Cu on Si's site near the interface of pseudomorphic Si0.75Ge0.25 on Si(001) (2.0 Å from interface 1 on the Si₀.₇₅Ge₀.₂₅ side, site with 4 Si neighbors) was studied in HSE06 (remark: one site in one model), where its effective correlation energy U (charge 0) equals 0.27 eV, its effective correlation energy U (charge -1) equals 0.50 eV and its effective correlation energy U (charge -2) equals 0.35 eV.
Within TASK, V_Si near the interface of SiO₂ on the 4H polytype of SiC, (11̄00) face (3-C, 1-O bonded site in 4H-SiC, 1.0 Å from interface 1) (remark: one site in one model; the defect moves or rebonds away from this site; includes a wider rearrangement of the stack; not converged with the cell's size; the same calculation in HSE06 missed its lab check) is found to have an effective correlation energy U (charge +2) of 1.59 eV.